Q: What does PET-MAD-S 1.6 (machine-learned potential) give for Cu5Si (pentacopper silicide) in P-62m, No. 189 (-1% uniaxial strain along [11-20])?
A: The lowest optical phonon at the zone centre (negative if imaginary) is 131.2 cm⁻¹.

Task: estimate the SevenNet-l3i5 (machine-learned potential) result for Hf2MnRh in P4/mmm, No. 123 (+1.6% uniaxial strain along [110]).
Answer: lowest optical phonon at the zone centre (negative if imaginary) 24.83 cm⁻¹

Q: What does r2SCAN give for MnGaP2O8 in C2, No. 5 (on the lattice of AlGaP2O8)?
A: The lowest optical phonon at the zone centre (negative if imaginary) is 52.69 cm⁻¹.

Q: What does HSE06 give for La3Ni2Au in P4/mmm, No. 123 (on the lattice of Y3Ni2Au)?
A: The lowest optical phonon at the zone centre (negative if imaginary) is 13.42 cm⁻¹.

Q: What does PET-OMAD-S+D3(BJ) (machine-learned potential) give for ordered CuIn0.5Al0.5Te2 in I-42m, No. 121?
A: The lowest optical phonon at the zone centre (negative if imaginary) is 41.86 cm⁻¹, the mean lattice thermal conductivity at 300 K is 7.633 W/(m K), the lattice thermal conductivity across the c axis at 300 K is 7.975 W/(m K), the lattice thermal conductivity along the c axis at 300 K is 6.949 W/(m K) and the mean lattice thermal conductivity at 300 K with a single isotope of each element is 7.758 W/(m K).

Task: estimate the r2SCAN result for ordered Sc0.75Al0.25N in I4/mmm, No. 139 (at 10 GPa).
Answer: lowest optical phonon at the zone centre (negative if imaginary) 112.3 cm⁻¹

Q: What does PBEsol give for RbGe2N2I3 in Pmmn, No. 59?
A: The lowest optical phonon at the zone centre (negative if imaginary) is -50.89 cm⁻¹.

Task: estimate the PET-MAD-S 1.6 (machine-learned potential) result for Ru2Al3 in I4/mmm, No. 139 (-4.5% biaxial strain in the (110) plane).
Answer: lowest optical phonon at the zone centre (negative if imaginary) 144.9 cm⁻¹

Task: estimate the PBEsol result for geikielite (magnesium titanate) (-1.2% uniaxial strain along [1-100]).
Answer: lowest optical phonon at the zone centre (negative if imaginary) 222.1 cm⁻¹, mean electronic relative permittivity 4.748 and long-wavelength refractive index (mean over directions) 2.179
In the lab, unstrained MgTiO3 (geikielite (hexagonal), R-3) shows a refractive index of 2.19 (mean index).

Q: What does r2SCAN+D3(BJ)-ATM give for Sr3VBiO8 in R3m, No. 160?
A: The lowest optical phonon at the zone centre (negative if imaginary) is -174.1 cm⁻¹, the mean electronic relative permittivity is 3.792, the long-wavelength refractive index (mean over directions) is 1.947 and the birefringence (extraordinary less ordinary index) is -0.030.

Task: estimate the HSE06 result for Ta2Si (ditantalum silicide) in I4/mcm, No. 140 (+2.4% uniaxial strain along [100], other dimensions held).
Answer: lowest optical phonon at the zone centre (negative if imaginary) 110.5 cm⁻¹

Q: What does PBEsol give for YAu in Cmcm, No. 63?
A: The lowest optical phonon at the zone centre (negative if imaginary) is 70.82 cm⁻¹.

Task: estimate the PET-MAD-S 1.6 (machine-learned potential) result for ordered NaSn0.5Ge0.5Br3 in R3, No. 146 (remark: doubtful: the cell's symmetry or starting geometry may have kept it from a lower structure).
Answer: lowest optical phonon at the zone centre (negative if imaginary) -56.35 cm⁻¹

Q: What does PBEsol give for Al5P3NSb in R3m, No. 160?
A: The lowest optical phonon at the zone centre (negative if imaginary) is 44.53 cm⁻¹.

Task: estimate the r2SCAN+D3(BJ) result for ScSb3Se4Te2 in Cm, No. 8.
Answer: lowest optical phonon at the zone centre (negative if imaginary) 43.77 cm⁻¹

Q: What does r2SCAN+D3(BJ) give for AcF2I in P-3m1, No. 164 (-2.4% uniaxial strain along [1-100], other dimensions held)?
A: The lowest optical phonon at the zone centre (negative if imaginary) is 35.11 cm⁻¹.

Q: What does HSE06+D3(BJ) give for TaReS2Se2 in P3m1, No. 156?
A: The lowest optical phonon at the zone centre (negative if imaginary) is 32.22 cm⁻¹.

Q: What does r2SCAN give for Mo2Ru in I4/mmm, No. 139?
A: The lowest optical phonon at the zone centre (negative if imaginary) is 101.4 cm⁻¹.

Q: What does PBEsol give for HfPt5Al4 in P4/mmm?
A: The lowest optical phonon at the zone centre (negative if imaginary) is 48.08 cm⁻¹.

Task: estimate the PBEsol result for TiCuZnCd in Pmmm, No. 47.
Answer: lowest optical phonon at the zone centre (negative if imaginary) 50.15 cm⁻¹

Q: What does MACE-MPA-0 (machine-learned potential) give for Ta4Nb3 in P6/mmm, No. 191 (-1.2% biaxial strain in the (0001) plane)?
A: The lowest optical phonon at the zone centre (negative if imaginary) is 63.30 cm⁻¹.

Q: What does PET-OMat-S+D3(BJ) (machine-learned potential) give for Sn3Si2Ge in Imm2 (-0.5% biaxial strain in the (001) plane)?
A: The lowest optical phonon at the zone centre (negative if imaginary) is 57.12 cm⁻¹.

Q: What does HSE06 give for ordered In0.5Al0.5Sb0.25As0.75 in P-4m2, No. 115?
A: The lowest optical phonon at the zone centre (negative if imaginary) is 41.70 cm⁻¹.

Q: What does PBEsol give for MgRuPdIn in F-43m, No. 216 (-2.4% biaxial strain in the (111) plane, other dimensions held)?
A: The lowest optical phonon at the zone centre (negative if imaginary) is 168.6 cm⁻¹.